Calculated properties

Compound; Space group; Method; Result
SrCaGaSi; Amm2; DFT-r2SCAN; "reflectance (450 nm) 44 %; reflectance (550 nm) 46 %; reflectance (633 nm) 47 %; reflectance (650 nm) 46 %"
KHC2O4 (potassium hydrogen oxalate); P21/c; r²SCAN+rVV10; "gap slope with pressure -74.8 meV/GPa; calculated gap slope with log volume 1.51 eV; calculated least direct gap slope with log volume 1.60 eV; hydrostatic bulk modulus 20.2 GPa"
MgCo6Ge6; P6/mmm; DFT-r2SCAN; "elastic constant (C11) 306 GPa; elastic constant (C12) 97.5 GPa; elastic constant (C13) 88.9 GPa; elastic constant (C33) 436 GPa; elastic constant (C44) 80.7 GPa"
Ti3Fe20B6; Fm-3m; DFT-r2SCAN; states at the Fermi level 0.66 per eV per atom
Ca3Pd; Cmcm; DFT-r2SCAN; "interband ε2 (3 eV) 3.4; interband ε2 (5 eV) 2.9"
Rb2SrP4O12; I-4; DFT-r2SCAN; "electron density of states mass 0.52 m_e; effective density of conduction states at 300 K 9.5e+18 per cm³; distance to the next conduction band 1.90 eV; hole mass 25 m_e; hole density of states mass 23 m_e; effective density of valence states at 300 K 2.7e+21 per cm³"
In8GaBi6; R-3; r²SCAN+rVV10; volume 31.3 Å³ per atom
ThAsS; P4/nmm; DFT-r2SCAN; "electrons per atom (filled shells, Th 6d) 2.4; electrons per atom (filled shells, Th 5f) 0.7; band centre from the Fermi level (filled shells, Th 5f) -2.75 eV; electrons per atom (filled shells, As 4s) 1.6; band centre from the Fermi level (filled shells, As 4s) -11.20 eV; electrons per atom (filled shells, As 4p) 3.3"